First-principles data

Formula	System	Method	Remark	Domain wall energy (negative if stripe domains are favored) [meV/Å]	Maximum polar displacement between domain walls normalized to the single-domain value
uncharged 180° domain wall in an SnS-type monolayer of Ge2SSe (Ge and S above, Ge and Se below)	initial wall position on a row containing the top metal, 6-cell supercell holding two walls	DFT (PBEsol)	not checked against measurements; the wall may be at a saddle, and functionals differ widely	43.85	0.78